Relaxed structures from a DFT study of the reaction Al(CH3)3* → Al(CH3)2* + CH3* on Ru(10-15) precovered with 7.4 CH3 per nm²

They can include metastable forms and reference structures, such as a clean host or a free molecule. Learned potentials proposed many of the starting structures, and made any amorphous part.

A slab (C10H30Ru80), relaxed in rev-vdW-DF2 with the first 40 atoms held:
120
Lattice="12.5651 0 0 -1.1695 10.7792 0 0 0 22.5" pbc="T T F"
Ru 6.883 0.747 6
Ru 6.591 3.442 6
Ru 6.299 6.136 6
Ru 6.006 8.831 6
Ru 0.308 0.034 6.134
Ru 0.016 2.728 6.134
Ru -0.276 5.423 6.134
Ru -0.569 8.118 6.134
Ru 4.544 1.856 6.804
Ru 4.252 4.551 6.804
Ru 3.96 7.246 6.804
Ru 3.667 9.941 6.804
Ru 10.535 1.143 6.937
Ru 10.242 3.838 6.937
Ru 9.95 6.533 6.937
Ru 9.657 9.227 6.937
Ru 2.498 0.271 7.607
Ru 2.205 2.966 7.607
Ru 1.913 5.661 7.607
Ru 1.621 8.355 7.607
Ru 8.196 2.252 7.741
Ru 7.903 4.947 7.741
Ru 7.611 7.642 7.741
Ru 7.318 10.337 7.741
Ru 0.159 1.381 8.411
Ru -0.134 4.075 8.411
Ru -0.426 6.77 8.411
Ru -0.718 9.465 8.411
Ru 6.149 0.667 8.544
Ru 5.857 3.362 8.544
Ru 5.564 6.057 8.544
Ru 5.272 8.752 8.544
Ru 10.385 2.49 9.214
Ru 10.092 5.185 9.214
Ru 9.8 7.88 9.214
Ru 9.508 10.574 9.214
Ru 3.81 1.777 9.348
Ru 3.518 4.471 9.348
Ru 3.225 7.166 9.348
Ru 2.933 9.861 9.348
Ru 8.344 0.902 10.009
Ru 8.052 3.604 10.013
Ru 7.763 6.288 10.005
Ru 7.466 8.997 10.014
Ru 1.774 0.204 10.125
Ru 1.458 2.888 10.093
Ru 1.186 5.585 10.116
Ru 0.901 8.271 10.122
Ru 5.981 2.017 10.783
Ru 5.683 4.703 10.794
Ru 5.411 7.403 10.786
Ru 5.108 10.098 10.801
Ru 11.989 1.289 10.931
Ru 11.693 3.993 10.931
Ru 11.385 6.692 10.928
Ru 11.081 9.395 10.943
Ru 3.949 0.433 11.633
Ru 3.606 3.112 11.582
Ru 3.366 5.81 11.639
Ru 3.075 8.511 11.631
Ru 9.347 5.101 11.706
Ru 8.773 10.494 11.717
Ru 9.594 2.408 11.76
Ru 8.982 7.792 11.78
Ru 1.306 4.224 12.3
Ru 0.699 9.584 12.322
Ru 1.544 1.525 12.396
Ru 6.999 6.209 12.445
Ru 0.972 6.916 12.351
Ru 7.574 0.842 12.451
Ru 7.267 3.493 12.478
Ru 6.703 8.896 12.467
Ru 11.936 2.772 13.136
Ru 11.573 5.302 13.092
Ru 11.309 8.026 13.072
Ru 10.99 10.768 13.144
Ru 5.245 1.889 13.32
Ru 4.964 4.675 13.316
Ru 4.684 7.272 13.306
Ru 4.391 10.068 13.313
C 8.653 2.304 13.853
C 8.142 7.686 13.851
H 9.745 2.435 14.043
H 9.207 7.849 14.166
C 0.549 8.171 14.305
H 8.388 1.362 14.397
H 8.149 3.157 14.398
H 7.866 6.719 14.35
H 7.568 8.507 14.377
C 1.454 0.986 14.499
H 1.242 7.324 14.53
H 1.099 9.107 14.534
H 8.691 10.453 14.643
H 2.442 0.545 14.708
H 3.575 2.295 14.745
H 3.452 4.01 14.691
C 4.222 3.196 14.799
H 0.725 0.222 14.896
C 3.808 8.562 14.897
H 3.039 9.369 14.931
C 9.751 10.618 14.874
C 11.68 3.955 14.962
H 3.194 7.638 14.965
C 5.885 0.843 15.104
H 1.3 1.877 15.125
H 11.662 5.101 15.072
C 5.469 5.816 15.078
H 5.706 6.921 15.077
H -0.272 8.092 15.066
H 5.296 10.649 15.093
H 6.423 5.371 15.408
H 11.024 0.774 15.451
H 6.633 1.546 15.503
H 10.765 3.631 15.483
H 10.108 9.778 15.495
H 0.002 3.689 15.559
H 5.065 0.736 15.831
H 4.707 3.26 15.783
H 4.443 8.639 15.79
H 4.701 5.66 15.851
